compound	case	theory	remark	result
N2 adsorbate on Si-terminated NbSi2(10-12) bearing 5.9 N atoms nm⁻²	simulation cell of 1.53 nm² in the surface plane	rev-vdW-DF2	this method missed its lab check on clean surfaces; the surface itself rearranges; the layer rearranges into a lower form than its reference	binding energy to the surface (negative if bound) -0.22 eV; adsorption energy difference from the bare surface (positive if weaker) 0.23 eV
N2O adsorbed on Rh(111) precovered with 1.9 (MeCp) per nm²	1.57 nm² cell	r²SCAN+rVV10//rev-vdW-DF2	the same calculation in rev-vdW-DF2 missed its lab check on clean surfaces; the slab's lower magnetic state isn't used	binding energy to the surface (negative if bound) -1.02 eV
AlI3 adsorbed on the Cl-precovered (5.9 nm⁻²), Al/Rh-terminated RhAl(110) surface	simulation cell of 1.01 nm² in the surface plane	optB88-vdW//rev-vdW-DF2	the same calculation in rev-vdW-DF2 missed its lab check on clean surfaces; an adsorbate has partly split; a ligand has nearly left the adsorbed molecule	binding energy to the surface (negative if bound) -1.95 eV
Ti(OiPr)4 adsorbed on Si0.5Ge0.5(100), with OH on each dimer's Si and H on its Ge, on alternate sides of the row	molecular adsorption, coverage 0.41 nm⁻²	r²SCAN+rVV10	not checked against measurements; one random arrangement of the alloy	ΔE_ads (negative means binding) -1.30 eV
H2 adsorbate on Al-terminated RuAl(100) bearing 5.6 I atoms nm⁻²	simulation cell of 1.07 nm² in the surface plane	rev-vdW-DF2	this method missed its lab check on clean surfaces; a stray imaginary mode, so a lower structure may lie near	binding energy to the surface (negative if bound) -0.07 eV; adsorption energy difference from the bare surface (positive if weaker) -0.02 eV
AsH3 on GaN(0001) terminated by a 3:1 mix of NH2 and NH3 on the top Ga atoms	molecular adsorption, coverage 0.95 nm⁻²	HSE06-D3//r²SCAN+rVV10	not checked against measurements; the slab has an unscreened polarization field	ΔE_ads (negative means binding) -0.28 eV
W(NtBu)2(NMe2)2 adsorbed on bare wurtzite ZnO(10-10)	molecular adsorption, coverage 0.54 nm⁻²	RPBE-D3//r²SCAN+rVV10	not checked against measurements	ΔE_ads (negative means binding) -3.33 eV
adsorbed WF6 on a bare monoclinic ZrO2 (001) surface	molecular adsorption, coverage 0.93 nm⁻²	rev-vdW-DF2//r²SCAN+rVV10	not checked against measurements; the surface is metastable, as it has a lower form; at best metastable, as a reacted form is lower in r2SCAN+rVV10; a bond of the surface opens	ΔE_ads (negative means binding) -2.79 eV
HNMe2 adsorbed on fluorinated bixbyite In2O3(111), with 10.1 F per nm²	molecular adsorption, coverage 0.56 nm⁻²	rev-vdW-DF2//r²SCAN+rVV10	not checked against measurements; one of several forms of this termination	ΔE_ads (negative means binding) -1.62 eV
HCN adsorbed on the I-precovered (2.2 nm⁻²), Al/Co-terminated CoAl(110) surface	simulation cell of 0.91 nm² in the surface plane	RPBE//rev-vdW-DF2	the same calculation in rev-vdW-DF2 missed its lab check on clean surfaces	binding energy to the surface (negative if bound) -1.51 eV; adsorption energy difference from the bare surface (positive if weaker) -0.03 eV
atomic I adsorbed on Co/Si-terminated CoSi(100) precovered with 3.2 Me-amd per nm²	1.56 nm² cell, Me-amd: N,N'-dimethylacetamidinate	r²SCAN+rVV10//rev-vdW-DF2	the same calculation in rev-vdW-DF2 missed its lab check on clean surfaces; the layer has a lower arrangement that the search missed; the slab's lower magnetic state isn't used	binding energy to the surface (negative if bound) -2.75 eV
adsorbed SiF4 on tetragonal WSi2(112) (Si termination, 9.6 F/nm² preadsorbed)	simulation cell of 1.24 nm² in the surface plane	rev-vdW-DF2	this method missed its lab check on clean surfaces; the surface itself rearranges; may include a further rebuilding of the surface	binding energy to the surface (negative if bound) -0.31 eV; adsorption energy difference from the bare surface (positive if weaker) -0.10 eV